crystal & symmetry & case & method & remark & result \\
\hline
Hg2Sn2Se3Te & Amm2 & - & MS-PBEl & - & near-Fermi-level density of states (DOS, window half-width ≈ 0.2 eV) 0.347 states/eV per atom \\
tetragonal Nb$_{5}$CrMn$_{4}$ & P4/mmm & ε$_{biax}$ = -4.5% in the (001) plane & PBEsol & - & near-Fermi-level density of states (DOS, window half-width ≈ 0.2 eV) 0.631 states/eV per atom; maximum atom-resolved spin moment 0.000 Bohr magnetons; strain energy E$_{s}$ 92.99 meV atom⁻¹; mean in-plane stress σ$_{∥}$ (positive = tensile) -24.33 GPa \\
ZrNiAs & Cmcm & +1.6% biaxial strain in the (001) plane & LDA & - & near-Fermi-level density of states (DOS, window half-width ≈ 0.2 eV) 0.860 states/eV per atom \\
orthorhombic Nb$_{2}$WCo$_{4}$Ag & Pmmm & uniaxial strain ε = +3% along [100] & PBEsol & - & near-Fermi-level density of states (DOS, window half-width ≈ 0.2 eV) 0.908 states/eV per atom; strain energy E$_{s}$ 6.111 meV atom⁻¹; σ (uniaxial, tension positive) 5.316 GPa \\
Sr2Cr2O5 & Pmmm & no spin & PBEsol & doubtful & near-Fermi-level density of states (DOS, window half-width ≈ 0.2 eV) 0.704 states/eV per atom \\
Ba2FeTaO6 & P4/mmm & -1.6% biaxial strain in the (001) plane & GAM & not the ground state & near-Fermi-level density of states (DOS, window half-width ≈ 0.2 eV) 0.186 states/eV per atom; spin polarisation near the Fermi level -71.52 %; maximum atom-resolved spin moment 3.806 Bohr magnetons; strain energy E$_{s}$ 6.308 meV atom⁻¹; mean in-plane stress σ$_{∥}$ (positive = tensile) -4.472 GPa \\
tetragonal TaNi$_{2}$Al$_{5}$ & I4/mmm & at 6 GPa & HSE06 & - & near-Fermi-level density of states (DOS, window half-width ≈ 0.2 eV) 0.201 states/eV per atom; VRH shear modulus G 106.3 GPa; VRH Young's modulus 265.2 GPa; C11 314.3 GPa; C12 88.21 GPa; C13 122.3 GPa \\
trigonal Pt$_{2}$Ni$_{3}$Pb$_{4}$ & P3m1 & at 6 GPa & r2SCAN & - & near-Fermi-level density of states (DOS, window half-width ≈ 0.2 eV) 0.468 states/eV per atom \\
CuPd4Se & C2/m & - & vdW-DF-cx & - & near-Fermi-level density of states (DOS, window half-width ≈ 0.2 eV) 0.635 states/eV per atom \\
monoclinic MgSc$_{2}$HfN$_{4}$ & P2/m & - & PBEsol & - & near-Fermi-level density of states (DOS, window half-width ≈ 0.2 eV) 0.041 states/eV per atom \\
D022 VAl$_{3}$ & - & shear strain of +1.2% between the [100] and [001] directions & r2SCAN & - & near-Fermi-level density of states (DOS, window half-width ≈ 0.2 eV) 0.214 states/eV per atom; Fermi-surface average of v$_{F}$ 2.032 10⁵ m/s; strain energy E$_{s}$ 0.749 meV atom⁻¹; shearing stress 1.395 GPa \\
orthorhombic YGe$_{3}$ & Cmcm & at 4 GPa & PBEsol & - & near-Fermi-level density of states (DOS, window half-width ≈ 0.2 eV) 0.305 states/eV per atom \\
hexagonal Y$_{3}$Ni$_{2}$MnAl$_{3}$ & P$\bar{6}$2m & ε$_{biax}$ = -2.25% in the (0001) plane & WC & - & near-Fermi-level density of states (DOS, window half-width ≈ 0.2 eV) 0.740 states/eV per atom; spin polarisation near the Fermi level 5.30 %; maximum atom-resolved spin moment 2.418 Bohr magnetons \\
orthorhombic KU$_{2}$Te$_{6}$ & Immm & uniaxial strain ε = +0.75% along [001] & PBEsol+SOC & - & near-Fermi-level density of states (DOS, window half-width ≈ 0.2 eV) 1.323 states/eV per atom; maximum atom-resolved spin moment 1.597 Bohr magnetons; largest absolute orbital contribution to an atom's magnetic moment 2.297 Bohr magnetons \\
TaTcIrGa & P42/mmc & - & r2SCAN & - & near-Fermi-level density of states (DOS, window half-width ≈ 0.2 eV) 0.107 states/eV per atom \\
TiMnIr6 & P-6m2 & - & WC & - & near-Fermi-level density of states (DOS, window half-width ≈ 0.2 eV) 0.758 states/eV per atom; spin polarisation near the Fermi level 38.68 %; maximum atom-resolved spin moment 1.893 Bohr magnetons \\
cubic ScAu$_{4}$Sn & F$\bar{4}$3m & constrained to the ScCu$_{4}$Sn lattice & LDA & - & near-Fermi-level density of states (DOS, window half-width ≈ 0.2 eV) 0.572 states/eV per atom \\
orthorhombic Zr$_{2}$Te & Cmcm & - & PBEsol & - & near-Fermi-level density of states (DOS, window half-width ≈ 0.2 eV) 0.716 states/eV per atom \\
tetragonal TaMn$_{2}$Ga & P4/mmm & ε$_{biax}$ = +1.2% in the (001) plane & vdW-DF-cx & - & near-Fermi-level density of states (DOS, window half-width ≈ 0.2 eV) 0.705 states/eV per atom; Fermi-surface average of v$_{F}$ 2.323 10⁵ m/s; spin polarisation near the Fermi level -70.81 %; maximum atom-resolved spin moment 1.181 Bohr magnetons \\
trigonal CuNi$_{2}$In$_{2}$ & P$\bar{3}$m1 & constrained to the CuAu$_{2}$In$_{2}$ lattice & vdW-DF2 & - & near-Fermi-level density of states (DOS, window half-width ≈ 0.2 eV) 0.660 states/eV per atom \\
hexagonal Lu$_{3}$NiGa$_{2}$In$_{3}$ & P$\bar{6}$2m & constrained to the Lu$_{3}$NiGa$_{2}$Al$_{3}$ lattice & PBEsol & - & near-Fermi-level density of states (DOS, window half-width ≈ 0.2 eV) 0.236 states/eV per atom \\
tetragonal NiCu$_{7}$ & I4/mmm & - & HSE06 & - & near-Fermi-level density of states (DOS, window half-width ≈ 0.2 eV) 0.238 states/eV per atom \\
cubic Ca$_{8}$Co & Fm$\bar{3}$m & uniaxial strain ε = +1.5% along [110] & r2SCAN+rVV10 & doubtful & near-Fermi-level density of states (DOS, window half-width ≈ 0.2 eV) 0.756 states/eV per atom \\
CaLaNi2Si4 & Amm2 & - & optB88-vdW & - & near-Fermi-level density of states (DOS, window half-width ≈ 0.2 eV) 0.431 states/eV per atom \\